Calculated properties

1. underdense amorphous InGaZnO₄ of density 5.24 g/cm³, metal with a share of the trapped electrons at an O vacancy (charge 0): DFT-r2SCAN (remark: such values missed their lab check; a learned potential made the glass; some sites aren't minima in HSE06; some sites include a lasting rearrangement of the glass) size of the quadrupole coupling C_Q of ⁷¹Ga (mean over 24 sites where that is Ga) 20.3 MHz, size of the quadrupole coupling C_Q of ⁷¹Ga (lowest of 24 sites where that is Ga) 9.5 MHz, size of the quadrupole coupling C_Q of ⁷¹Ga (highest of 24 sites where that is Ga) 36.5 MHz, scatter (1σ) of the size of the quadrupole coupling C_Q of ⁷¹Ga (over 24 sites where that is Ga) 7.4 MHz